[SevenNet-0 (machine-learned potential)] Mg2Ru2O7 (space group No. 227): volume = 11.3 Å³ per atom
[PET-OMat-S (machine-learned potential)] NbRu2Ag (space group No. 123): volume = 15.5 Å³ per atom
[HSE06+D3(BJ)] W3NbS6Te2 (space group No. 44): volume = 18.6 Å³ per atom
[HSE06+D3] InGa2TeSe2 (space group No. 156), (0001) in-plane biaxial strain of -1%: theoretical band gap = 1.19 eV